First-principles data

MnNiSe2 in P-3m1 was studied in r2SCAN, where its volume equals 18.6 Å³/atom.

IrGa4Al in I4/mcm was studied in HSE06, where its density of states within about 0.4 eV of the Fermi level equals 0.276 states/eV per atom, its shear modulus (Hill average) equals 41.82 GPa, its Young's modulus (Hill average) equals 111.4 GPa, its elastic constant C11 equals 173.3 GPa, its elastic constant C12 equals 51.47 GPa and its elastic constant C13 equals 75.58 GPa.

Pb substituting for In (site 1 of 2) in InSb-IV in Cmcm (1 in 12) was studied in HSE06 (remark: doubtful), where its density of states within about 0.4 eV of the Fermi level equals 0.281 states/eV per atom.

The (1 1 1) surface of AuCu3-type YSn3 in No. 221 (5.4 Å film) was studied in r2SCAN, where its work function equals 3.83 eV.

Within r²SCAN+rVV10, Mo_{Cr} in V4CrMn3 in No. 123 (1 in 4) (remark: doubtful: the average over energy may be far from the value at the Fermi level itself, and can even change the other way) is found to have a density of states within about 0.4 eV of the Fermi level of 0.522 states/eV per atom.

Neutral Sb_{Sc} (next to 6 Sb) in Sc3Sb2S in No. 164 (24-atom cell) was studied in PBEsol, where its density of states within about 0.4 eV of the Fermi level equals 0.353 states/eV per atom.

Within HSE06, Sr4Zn3SF13 in No. 6 (close pair) (remark: doubtful: the reference from which the result counts may be unsound) is found to have an interaction energy of the pair (negative for attraction) of -1.396 eV.

Si_{Ga} (site 2 of 3) in Ba2PtPd3Ga4 in No. 21 (1 in 12) was studied in r²SCAN-L, where its density of states within about 0.4 eV of the Fermi level equals 0.523 states/eV per atom.

Within AM05, Zr4OsRu3Fe4Sn4 in No. 215 (remark: doubtful: it includes the strain energy of another functional's geometry) is found to have a formation energy of -0.40 eV/atom.

BaMgCu in P-62m was studied in PET-OMAD-S (machine-learned potential), where its formation energy equals 0.02 eV/atom.

Within DD-r²SCANH, N_{O} (site 2 of 3) in BaO6Cl2 in No. 43 (1 in 24) is found to have a calculated gap between filled and empty levels of 5.781 eV, a net spin moment of the cell of 1 μB and a largest spin moment on one atom of 0.461 μB.

The (1 0 0) surface of Sc4TiO4Se4 in No. 12 (13.1 Å film) was studied in MACE-MPA-0 (machine-learned potential), where its surface energy equals 0.67 J/m2.